First-principles data

ordered Mg0.75Zn0.25O (Cmmm), (001) plane strained biaxially by -2% by rigid-ion Morse (force field) => energy relative to the unstrained cell 8.553 meV/atom, mean in-plane stress, positive in tension -7.479 GPa
ordered Sc0.6In0.4N (R-3m), +1.6% biaxial strain parallel to (0001), zero out-of-plane strain by CHGNet 0.3.0 (machine-learned potential) => energy relative to the unstrained cell 6.219 meV/atom, mean in-plane stress, positive in tension 5.031 GPa